Simulation summary

When triclinic C32H30O8S2 (space group P-1) is calculated with r2SCAN+rVV10, the electrons per atom (filled shells, S 3p) is 4.0 and the band centre from the valence band top (filled shells, S 3p) is -3.26 eV.

When orthorhombic Ca3Ge4Zn4 (space group Immm) is calculated with r2SCAN, the electrons per atom (filled shells, Zn 3d) is 10, the band centre from the Fermi level (filled shells, Zn 3d) is -7.91 eV, the electrons per atom (filled shells, Ge 4s) is 1.6, the band centre from the Fermi level (filled shells, Ge 4s) is -9.03 eV, the electrons per atom (filled shells, Ge 4p) is 4.0 and the band centre from the Fermi level (filled shells, Ge 4p) is -2.92 eV.

We ran r2SCAN+U on trigonal CaF6SnV (space group P-31c) and found that its electrons per atom (filled shells, Sn 5s) is 1.9, its band centre from the valence band top (filled shells, Sn 5s) is -5.40 eV, its electrons per atom (filled shells, Sn 5p) is 0.7, its band centre from the valence band top (filled shells, Sn 5p) is -6.93 eV, its electrons per atom (filled shells, V 3d) is 3.4 and its band centre from the valence band top (filled shells, V 3d) is -0.76 eV.

We ran r2SCAN on monoclinic ordered LaGa1.5Al1.5 (space group Pm) and found that its electrons per atom (filled shells, La 5d) is 2.4, its band centre from the Fermi level (filled shells, La 5d) is -1.95 eV, its electrons per atom (filled shells, La 4f) is 0.1, its band centre from the Fermi level (filled shells, La 4f) is -1.32 eV, its electrons per atom (filled shells, Ga 4s) is 1.1 and its band centre from the Fermi level (filled shells, Ga 4s) is -5.91 eV.